formula, system, theory, net restoring force F acting on the recoiling GeBr at 17.18 fs [eV/Å], net restoring force F acting on the recoiling GeBr at 39.28 fs [eV/Å], net restoring force F acting on the recoiling GeBr at 60.11 fs [eV/Å], net restoring force F acting on the recoiling GeBr at 88.26 fs [eV/Å], net restoring force F acting on the recoiling GeBr at 118.31 fs [eV/Å], net restoring force F acting on the recoiling GeBr at 154.31 fs [eV/Å]
"initially bare Ge(100), with buckled dimers (p(2×2)), then modified (added Br: 6.3 per nm²)", "recoil ejection of GeBr from the surface, kick along the outward normal to the group GeBr as a whole, which has 3 Ge-Ge bonds to the surface and whose Ge lies 2.18 Å below the highest atom, 1.28 nm² cell at 0 K, one trajectory after a recoil of 7.012 eV", r²SCAN molecular dynamics, 2.63, 3.38, 1.99, 1.24, 1.15, 0.82